Simulation summary

PBE run on Cs2PbHgBr6 (space group P4/mmm) finished: formation enthalpy = -1.23 eV per atom
PBEsol run on TaCrAl10 (space group P312) finished: formation enthalpy = -0.13 eV per atom
optB88-vdW run on WMoSe2Te2 (space group P3m1) (remark: doubtful: it includes the strain energy of another functional's geometry) finished: formation enthalpy = -0.30 eV per atom
r2SCAN run on VSi (space group Pnma) finished: formation enthalpy = -0.42 eV per atom
PBE run on Cd3SSe2 (space group P-3m1) finished: formation enthalpy = -0.49 eV per atom
r2SCAN run on PbZnS2 (space group I4/mcm) finished: formation enthalpy = -0.66 eV per atom
r2SCAN run on Ir2GaSn (space group P-6m2) (remark: doubtful: it includes the strain energy of another functional's geometry) finished: formation enthalpy = -0.26 eV per atom
SevenNet-0 (machine-learned potential) run on EuPbS2 (space group R-3m) finished: formation enthalpy = -1.34 eV per atom
PBE run on Tb4Ru6CoGe6 (space group Im-3m) finished: formation enthalpy = -0.55 eV per atom
SevenNet-0+D3(BJ) (machine-learned potential) run on Al2InGaS6 (space group R3) finished: formation enthalpy = -0.89 eV per atom
MACE-MPA-0 (machine-learned potential) run on KScZr2O6 (space group Amm2) finished: formation enthalpy = -3.14 eV per atom
LDA run on ScB5N6 (space group Amm2) (remark: doubtful: it includes the strain energy of another functional's geometry) finished: formation enthalpy = -1.25 eV per atom
LDA run on Sn3PbO4 (space group Cm) finished: formation enthalpy = -1.47 eV per atom
SevenNet-0 (machine-learned potential) run on Sb2Ga2PAs3 (space group Cm) finished: formation enthalpy = -0.09 eV per atom
WC run on YZn5 (space group P6/mmm) (remark: doubtful: it includes the strain energy of another functional's geometry) finished: formation enthalpy = -0.39 eV per atom
WC run on BiSbBr6, two-dimensional structure finished: formation enthalpy = -0.89 eV per atom